{"compound": "the gas-phase dissociative electron attachment e⁻ + PH(OMe) → PH⁻ + OCH3", "method": "r²SCAN-D4//ωB97X-D3(BJ)", "remark": "not checked against measurements", "thermochemical threshold at 0 K [eV]": 2.17}
{"compound": "gas-phase ion-pair formation e⁻ + GaMe(NHtBu) → GaMe⁺ + NHtBu⁻ + e⁻", "method": "r²SCAN-D4//ωB97X-D3(BJ)", "remark": "not checked against measurements", "thermochemical threshold at 0 K [eV]": 9.01}
{"compound": "gas-phase dissociative electron attachment e⁻ + ZnCl(hmds) → Zn(hmds)⁻ + Cl", "system": "hmds: bis(trimethylsilyl)amido", "method": "PBE0-D3(BJ)//ωB97X-D3(BJ)", "remark": "not checked against measurements", "thermochemical threshold at 0 K [eV]": 2.87}
{"compound": "the gas-phase dissociative ionization e⁻ + CH2FCF3 → CF3⁺ + CH2F + 2 e⁻", "system": "parent molecule: 1,1,1,2-tetrafluoroethane", "method": "B2GP-PLYP-D3(BJ)//ωB97X-D3(BJ)", "remark": "this method's mean absolute error is over its lab check's limit", "thermochemical threshold at 0 K [eV]": 13.10}
{"compound": "I⁻ + Ni channel in DEA to gaseous NiI", "method": "PBE0-D3(BJ)//ωB97X-D3(BJ)", "remark": "not checked against measurements", "thermochemical threshold at 0 K [eV]": -0.12}
{"compound": "gas-phase dissociative ionization e⁻ + Nb(NtBu)Br → NbBr + NtBu⁺ (rearranged) + 2 e⁻", "method": "B2GP-PLYP-D3(BJ)//ωB97X-D3(BJ)", "remark": "not checked against measurements", "thermochemical threshold at 0 K [eV]": 11.82}
{"compound": "dissociative ionization of gaseous Sn(SH)3 by electron impact to give Sn(SH)2 + SH⁺ + 2 e⁻", "method": "CCSD(T)//ωB97X-D3(BJ)", "remark": "not checked against measurements", "thermochemical threshold at 0 K [eV]": 11.54}
{"compound": "reaction ReO2F(g) + e⁻ → ReO2⁺(g) + F⁻(g) + e⁻", "method": "r²SCAN-D4//ωB97X-D3(BJ)", "remark": "not checked against measurements; a ground state's spin is unsure", "thermochemical threshold at 0 K [eV]": 11.96}
{"compound": "gas-phase dissociative ionization e⁻ + GeMe3(SiMe3) → GeMe3 + SiMe3⁺ + 2 e⁻", "method": "B2GP-PLYP-D3(BJ)//ωB97X-D3(BJ)", "remark": "not checked against measurements", "thermochemical threshold at 0 K [eV]": 9.44}
{"compound": "gas-phase ion-pair formation e⁻ + Ru(dmae)2 → Ru(dmae)⁺ + dmae⁻ + e⁻", "system": "dmae: 2-dimethylaminoethoxo", "method": "ωB97M-V//ωB97X-D3(BJ)", "remark": "not checked against measurements; a ground state's spin is unsure", "thermochemical threshold at 0 K [eV]": 9.10}
{"compound": "dissociative ionization of gaseous ReO(NH2) by electron impact to give ReO + NH2⁺ + 2 e⁻", "method": "r²SCAN-D4//ωB97X-D3(BJ)", "remark": "not checked against measurements; a ground state's spin is unsure; lacks the spin-orbit correction", "thermochemical threshold at 0 K [eV]": 15.39}
{"compound": "the gas-phase ion-pair formation e⁻ + Hf(OMe)4(PH3) → Hf(OMe)4⁻ + PH3⁺ + e⁻", "method": "r²SCAN-D4//ωB97X-D3(BJ)", "remark": "not checked against measurements", "thermochemical threshold at 0 K [eV]": 10.40}